| Formula | System | Functional | Remark | Result |
|---|---|---|---|---|
| β-Si3N4(0001) with 6.0 F and 6.0 NH per nm² | Al atom (in C4H10AlO; bonded to O and C, and to 2 F of the surface) of reacted AlMe2(OiPr) (split into C4H10AlFO (with F from the slab, on F) and CH3 (on Si)), coverage 0.67 × 10¹⁴ cm⁻² | r²SCAN ΔSCF on r²SCAN+rVV10 geometries | its lab check passed, but had no case like this; its calibration, in a metal, may not carry over; other products may be lower | Al 2p3/2 BE (vs. E_vac of the adsorbate-free surface, one-point calibration to experiment) 79.38 eV |
| clean (10-10)-oriented AlN surface | surface Al atom (bonded to 3 N, and to Cl of the adsorbate; 0.1 Å below the adsorbate-free surface's top heavy atom) beside reacted SiCl4 (split into Cl3Si (on Al and N) and Cl (on Al)), coverage 1.08 × 10¹⁴ cm⁻² | PBEsol ΔSCF on r²SCAN+rVV10 geometries | its lab check passed, but had no case like this; its calibration, in a metal, may not carry over; other products may be lower | Al 2p3/2 BE (vs. E_vac of the adsorbate-free surface, one-point calibration to experiment) 77.89 eV |
| hydroxyl-terminated α-Al2O3(0001) at a bridging OH coverage of 15.3 nm⁻² | surface Al atom (bonded to 5 O; 1.3 Å below the adsorbate-free surface's top heavy atom) beside the adsorbed product of the step OH* + MeSO3H → O3SMe* + H2O, coverage 0.73 × 10¹⁴ cm⁻² | r²SCAN ΔSCF on r²SCAN+rVV10 geometries | its lab check passed, but had no case like this; its calibration, in a metal, may not carry over; the product may have lower forms | Al 2p3/2 BE (vs. E_vac of the adsorbate-free surface, one-point calibration to experiment) 78.05 eV |
| clean (110)-oriented NiAl surface | surface Al atom (bonded to 6 Ni and 3 Al, and to F of the adsorbate; 0.2 Å above the adsorbate-free surface's top heavy atom; one of 4 alike) beside intact adsorbed MoF6, coverage 1.08 × 10¹⁴ cm⁻² | r²SCAN ΔSCF on r²SCAN+rVV10 geometries | its lab check passed, but had no case like this; partly dissociated, with a bond stretched by over 18%; its calibration, in a metal, may not carry over | Al 2p3/2 binding energy (referenced to the Fermi level, calibrated to one measured line) 72.84 eV |
| clean Al(111) surface | surface Al atom (bonded to 7 Al, and to F of the adsorbate; 0.3 Å above the adsorbate-free surface's top heavy atom) beside reacted WF6 (split into F5W (on Al) and F (on Al)), coverage 0.91 × 10¹⁴ cm⁻² | PBEsol ΔSCF on r²SCAN+rVV10 geometries | its lab check passed, but had no case like this; other products may be lower | Al 2p3/2 binding energy (referenced to the Fermi level, calibrated to one measured line) 72.88 eV; E_B(Al 2p3/2) − E_B(substrate Al 2p3/2) 0.24 eV |
| gaseous dichloro(methyl)aluminium (AlMeCl2) | Al atom (bonded to C and 2 Cl), isolated molecule | HSE06 ΔSCF on r²SCAN+rVV10 geometries | its lab check passed, but lacked some of these elements; its calibration, in a metal, may not carry over | vacuum-referenced Al 2p3/2 core-level binding energy calibrated against one experimental peak 81.54 eV |
| clean (110)-oriented RuAl surface | surface Al atom (bonded to 6 Ru and 2 Al, and to N and Si of the adsorbate; 0.2 Å above the adsorbate-free surface's top heavy atom) beside reacted SiH2(NMe2)2 (split into C4H12N2Si (on Al and Ru) and 2 × H (on Ru)), coverage 1.00 × 10¹⁴ cm⁻² | r²SCAN ΔSCF on r²SCAN+rVV10 geometries | its lab check passed, but had no case like this; its calibration, in a metal, may not carry over; other products may be lower | Al 2p3/2 binding energy (referenced to the Fermi level, calibrated to one measured line) 72.26 eV |
| bare amorphous InGaZnO4 | Al atom (in C2H6Al; bonded to 2 C, and to 2 O of the surface) of reacted AlMe3 (split into C2H6Al (on O and Zn) and CH3 (on In)), coverage 0.86 per nm² | PBEsol ΔSCF on r²SCAN+rVV10 geometries | its lab check passed, but had no case like this; one small patch, and a learned potential made the glass; its calibration, in a metal, may not carry over; other products may be lower | Al 2p3/2 BE (vs. E_vac of the adsorbate-free surface, one-point calibration to experiment) 79.17 eV |
| hydroxylated monoclinic HfO2(-111), with 2.3 terminal OH and 2.3 bridging OH per nm² | Al atom (bonded to 3 C, and to O of the surface) of intact adsorbed AlEt3, coverage 0.76 per nm² | PBEsol ΔSCF on r²SCAN+rVV10 geometries | its lab check passed, but had no case like this; its calibration, in a metal, may not carry over; a bond of the surface opens | Al 2p3/2 BE (vs. E_vac of the adsorbate-free surface, one-point calibration to experiment) 77.24 eV |
| amorphous SiO2 with 4.1 OH per nm² | Al atom (bonded to H and 2 C, and to O of the surface) of intact adsorbed AlHMe2, coverage 0.69 per nm² | r²SCAN ΔSCF on r²SCAN+rVV10 geometries | its lab check passed, but had no case like this; one small patch, and a learned potential made the glass; the surface is metastable, as it has a lower form; its calibration, in a metal, may not carry over; at best metastable, as a reacted form is lower | Al 2p3/2 BE (vs. E_vac of the adsorbate-free surface, one-point calibration to experiment) 78.17 eV |
| bare, unpassivated NiSi(010) (space group No. 62, Pnma setting, b shortest) | Al atom (bonded to 3 C, and to 2 Ni of the surface) of intact adsorbed AlMe3, coverage 0.89 × 10¹⁴ cm⁻² | PBEsol ΔSCF on r²SCAN+rVV10 geometries | its lab check passed, but had no case like this; the thin slab distorts; the surface is metastable, as it has a lower form; its calibration, in a metal, may not carry over; at best metastable, as a reacted form is lower | Al 2p3/2 binding energy (referenced to the Fermi level, calibrated to one measured line) 72.86 eV |
| clean CoSi2(111) with the surface stacking sequence Si/Co/Si | Al atom (in CH3AlCl; bonded to C and Cl, and to Co and 2 Si of the surface) of reacted AlMe2Cl (split into CH3AlCl (on Co and Si) and CH3 (on Si)), coverage 0.91 × 10¹⁴ cm⁻² | r²SCAN ΔSCF on r²SCAN+rVV10 geometries | its lab check passed, but had no case like this; its calibration, in a metal, may not carry over; other products may be lower | Al 2p3/2 binding energy (referenced to the Fermi level, calibrated to one measured line) 73.16 eV |